Simulation summary

At the r2SCAN ΔSCF on r2SCAN+rVV10 geometries level, a Ga atom (bonded to 3 I, and to O of the surface) of intact adsorbed GaI3 on SiO₂(101) (α-cristobalite, single SiOH: 4.9 nm⁻²) (surface concentration Γ = 0.61 nm⁻²) (remark: not checked against measurements) shows a XPS chemical shift of Ga 2p3/2 vs. Ga bonded to 3 I in GaI₃(g) of -0.98 eV, an initial-state component of the Ga 2p3/2 binding energy shift with respect to Ga coordinated by 3 I atoms in gaseous GaI₃ of -0.56 eV and an electronic relaxation part of the gallium 2p3/2 XPS shift, referenced to Ga attached to 3 I in GaI₃ vapour of -0.42 eV.
At the r2SCAN+rVV10 level, OH* on bixbyite Y₂O₃(111) fluorinated to 9.3 F per nm² (molecular adsorption, coverage 0.52 nm⁻²) (remark: a self-trapped state could be lower; the gap nearly closes, so it's sensitive to the cell and method; one of several forms of this termination; a bond of the surface opens) shows a sum of the net atomic Bader charges over the adsorbate of -0.78 e, a change in vacuum level on adsorption of 0.93 eV and an adsorbate spin magnetic moment from Hirshfeld partitioning (absolute value) of 0.00 Bohr magnetons.
At the r2SCAN molecular dynamics level, one impact of a neutral 75 eV Ar atom on bare (110) face of Mo (perpendicular incidence, nominal impact point 0.1 Å from the topmost Mo, incidence axis 0.10 Å from Mo in the top layer and 1.47 Å from Mo 2.1 Å below that layer, T_s = 0 K, depth zero at the host's topmost atom and increasing into the bulk) (remark: one trajectory, not a mean) shows a potential energy change ΔV at 22.6 fs along the trajectory of 10.30 eV, a potential energy change ΔV at 30.3 fs along the trajectory of 13.85 eV, a potential energy change ΔV at 37.5 fs along the trajectory of 19.07 eV, a potential energy change ΔV at 44.8 fs along the trajectory of 16.07 eV, a potential energy change ΔV at 52.1 fs along the trajectory of 22.51 eV and a potential energy change ΔV at 95.5 fs along the trajectory of 36.15 eV.
According to r2SCAN, interstitial N in C (space group Fd-3m) (charge -1, C2v symmetry, local vibrational mode: the highest of 2, mainly a stretch of C-N) has a Δω_harm (¹⁴N → ¹⁵N at the defect N) of -25.1 cm^-1 and a ¹²C→¹³C isotope shift of the harmonic frequency for one C atom 1.27 Å from the defect's N of -41.3 cm^-1.
At the HSE06 on r2SCAN+rVV10 geometries level, calcium and tin co-doped AlN, hexagonal BN-like polymorph with planarity enforced, 12.5% and 12.5% of cation sites respectively (zero stress, one Al₃₆Ca₆Sn₆N₄₈ special quasirandom structure (SQS)) (remark: not checked against measurements) shows a valence band top measured from that of the wurtzite phase, using anion alignment of 0.37 eV and a shift of the conduction band minimum from its wurtzite-phase value, referenced to the anions of 0.52 eV.
According to RPBE//r2SCAN+rVV10, the reaction O-H* + SiH2Cl2 → O-SiH2Cl* + HCl (first ligand exchange) on 2×1-reconstructed Ge(100) with OH and H sharing each dimer and no alternation of the OH side along the row (periodic surface cell, 1.28 nm²) (remark: r2SCAN+rVV10 missed its lab check on barriers) has an energy barrier from a local minimum to a saddle point, largest along the path of 0.46 eV, an E_TS relative to separated reactants of 0.71 eV, an E_rev‡, largest minimum-to-saddle rise of 0.42 eV and an energetic span δE, max(E_j − E_i) with state j after state i, desorption included of 0.71 eV.
According to r2SCAN, interstitial P in zinc-blende GaP (space group F-43m) (charge -1, C2 symmetry, atom: the defect's P, with 1 P and 2 Ga as neighbours) has an Einstein frequency along the stiffest axis (all other atoms fixed) of 422 cm^-1, an Einstein wavenumber along the intermediate principal axis (all other atoms fixed) of 343 cm^-1 and a single-atom vibrational frequency in the softest direction with all other atoms frozen of 239 cm^-1.
According to TASK, a Si vacancy near the interface of pseudomorphic Si on Si0.75Ge0.25(001) (7.6 Å into the Si0.75Ge0.25 from interface 1, at a site bonded to 1 Ge + 3 Si) (remark: one site in one model; shallow levels aren't counted; a broken-symmetry spin state) has a lowest-energy charge state with the Fermi level at the Si₀.₇₅Ge₀.₂₅ valence band edge of 0.00 e and a stable charge state for the Fermi level at the Si₀.₇₅Ge₀.₂₅ conduction band minimum of -2 e.
According to LAK on r2SCAN geometries, a Ga atom (bonded to 4 O at 1.85 to 1.91 Å) in amorphous multicomponent oxide with In, Ga and Zn cations in a mole ratio of 1:2:1 (quenched, defect-free, sample ID 8) (remark: such values missed their lab check; a learned potential made the glass) has a quadrupole interaction constant C_Q of the ⁷¹Ga nucleus of -14.4 MHz.
At the r2SCAN+rVV10 on rev-vdW-DF2 geometries level, an ordered monolayer of the alkyne C8H6 (R-C≡CH → RCC* + ½ H2, R = phenyl) on unmodified silver (111) (2-molecule cell, 4.63 molecules/nm²) (remark: this kind of calculation missed its lab check; such changes were mostly too negative) shows a ΔWF upon coating of -1.48 eV.
According to PBEsol on r2SCAN geometries, Sn on Ni's site in amorphous Ni50Zr50 (mean over sites) (remark: not checked against measurements; a learned potential made the glass; only 2 sites gave a value) has a substitution energy relative to bulk Sn and bulk Ni of 0.45 eV.
According to r2SCAN, the Mn-O pair (Mn on Ru's site and interstitial O) in Ru (space group #194) (96-site cell, d_pair = 2.81 Å, 3 host neighbors in common, CN(O–Ru) = 4) (remark: the functionals find different magnetic states) has a local magnetic moment on Mn of 3.27 Bohr magnetons and a local magnetic moment on O of 0.00 Bohr magnetons.
According to r2SCAN + Kubo-Greenwood on PBEsol geometries, randomly placed Ti atoms on Sc sites in Al₃Sc (space group #221) (23% of Sc sites, equivalent to 5.8 per 100 total lattice sites, no thermal vibrations, isotropic average) (remark: the extrapolation to zero broadening is over 20% unsure) has a residual electrical resistivity of 9.8 uOhm cm and a specific residual resistivity of the defects ρ_0/c of 1.7 μΩ cm per % of sites.
At the PBEsol on r2SCAN geometries level, vacancy-assisted osmium migration in NbC (space group #225) (substituting for Nb, as a complex with a vacant Nb site) (remark: the same calculation in r2SCAN missed its lab check; the ideal crystal is unstable in this method) shows an extrinsic diffusion activation energy (fixed vacancy concentration) of 4.29 eV.
According to r2SCAN with half a core hole, an O atom (of a hydroxyl; neighbours In at 2.16 Å (which has 6 O), In at 2.45 Å (6 O); H at 0.970 Å; 0.97 Å from the defect) at interstitial H (charge +1; as a hydroxyl; nearest metals In at 2.5 Å, In at 2.7 Å, Ga at 3.0 Å, In at 3.2 Å and In at 3.3 Å) in amorphous In-Ga-Zn oxide (In:Ga:Zn = 1:4:1) (remark: such values missed their lab check; a learned potential made the glass) has an oxygen K-edge absorption threshold shift ΔE relative to the same atom in the absence of the defect of 1.79 eV and an O K-edge absorption centroid shift relative to the same atom without the defect of 0.77 eV.
At the HSE06 level, an interstitial O atom near the interface of a SiO₂ layer on Si(110) (3.2 Å into the amorphous SiO2 from interface 1, bonded to 2 Si at charge 0, bonded to 1 H + 1 Si at charge -2) (remark: one site in one model; one charge is only metastable; its rebonding leaves an atom further out short of a bond; the defect moves or rebonds away from this site; not converged with the cell's size; this method missed its lab check) shows a thermodynamic transition level ε(0/-2) relative to the Si valence band maximum of 1.53 eV, an E_C − E_t (0/-2, Si) of -0.40 eV, a defect level (0/-2) above E_V of a-SiO₂ of 5.07 eV, a depth of the (0/-2) defect level below the conduction band edge of amorphous SiO₂ of 2.41 eV, a thermodynamic transition level ε(-1/-2) relative to the Si valence band maximum of 1.25 eV and an E_C − E_t (-1/-2, Si) of -0.12 eV.
At the binary-encounter-Bethe (BEB) theory on Hartree-Fock orbitals with an ωB97M-V threshold level, gaseous MgCl(OiPr) (name: chloro(isopropoxo)magnesium) (remark: this method missed its lab check) shows a peak total electron-impact ionisation cross-section of 15.5 Å².
At the LDA on r2SCAN+rVV10 geometries level, B in place of Ga paired with Sc in place of Ga at the 180° domain wall on (21-30) in wurtzite GaN (an IDB* with a kink every 2½ cells, whose step moves those kinks, charge 0, defect at (0.333, 0.667, 0) and (-0.667, -0.333, 0) of the non-polar parent's cell, one defect per 87 Å² of wall) (remark: not checked against measurements) shows a defect–domain-wall binding energy (positive = attractive) of 0.338 eV and an absolute difference in defect energy between the two domains of 0.000 eV.
According to HSE06 on r2SCAN geometries, an O atom (of a hydroxyl; neighbours Zn at 1.89 Å (which has 2 O), Zn at 1.97 Å (4 O); H at 0.984 Å; 0.98 Å from the defect) at interstitial H (charge -1; as a hydroxyl; nearest metals Zn at 2.3 Å, Zn at 2.4 Å, Ga at 2.6 Å, Zn at 2.9 Å and Ga at 2.9 Å) in amorphous gallium-zinc oxide (1:1 Ga:Zn) (remark: such values missed their lab check; a learned potential made the glass; metals trap two of the electrons; includes a lasting rearrangement of the glass) has a ¹⁷O quadrupole coupling C_Q (eQV_zz/h) of -4.73 MHz and a η (EFG) of 0.28.
According to HSE06 on r2SCAN+rVV10 geometries, wurtzite BeO alloyed with Zn at 4.17% of the cation sites (zero stress, one Be₄₆Zn₂O₄₈ special quasirandom structure (SQS)) (remark: this method missed its lab check) has a theoretical energy gap (counting any defect levels) of 8.6 eV.
According to RPBE//rev-vdW-DF2, adsorbed Ti(CH₂) on Si/Ti-terminated Ti₅Si₃(0001) (remark: the same calculation in rev-vdW-DF2 missed its lab check; the program warned about an electronic state) has an energy of formation from Ti(s), CH₄(g) and H₂(g) of 0.76 eV.
According to PBEsol ΔSCF on r2SCAN+rVV10 geometries, a B atom (bonded to 3 F, and to O of the surface) of intact adsorbed BF3 on clean monoclinic HfO₂(001) slab (surface concentration Γ = 0.95 nm⁻²) (remark: its lab check passed, but had no case like this; the surface is metastable, as it has a lower form; partly dissociated, with a bond stretched by over 18%; at best metastable, as a reacted form is lower; a bond of the surface opens) has a binding energy E_b of the boron 1s level with respect to the vacuum level of the surface without adsorbates (calibrated to one measured line) of 199.98 eV.
At the r2SCAN+rVV10//rev-vdW-DF2 level, the dissociation of adsorbed SiH₄ into adsorbed SiH₃ and H on Cl-covered, Si-terminated tetragonal MoSi₂(112) (4.8 Cl nm⁻²) (cell cross-section 1.24 nm^2) (remark: the same calculation in rev-vdW-DF2 missed its lab check on clean surfaces' barriers; the saddle has no imaginary mode on a rigid slab; any barrier to entering the layer is left out) shows a TS energy vs. gas-phase reactant of -0.09 eV.
At the HSE06 on r2SCAN geometries level, a Zn atom (with a share of the trapped electrons; neighbours O at 2.00, 2.01 and 2.08 Å; nearest metal Zn at 2.39 Å; 2.55 Å from the defect) at interstitial H (charge -1; as a hydroxyl; nearest metals Ga at 2.4 Å, Zn at 2.5 Å, Zn at 3.1 Å, Ga at 3.1 Å and Zn at 3.2 Å) in amorphous gallium-zinc oxide (2:1 Ga:Zn) (remark: such values missed their lab check; a learned potential made the glass; it may ionize in a larger cell; metals trap two of the electrons) shows a ⁶⁷Zn quadrupole coupling constant (C_Q) of -18.7 MHz and a η (EFG) of 0.53.